When CaNi$_{2}$RuGa$_{4}$ (R$\bar{3}$m) is calculated with r²SCAN, the states at the Fermi level is 0.47 per eV per atom. When Y3ZnAl3Sn2 (P-62m) is calculated with r²SCAN, the colour CIELAB (L*) is 80, the colour CIELAB (a*) is -1, the colour CIELAB (b*) is 1 and the colour CIELAB (C*) is 1.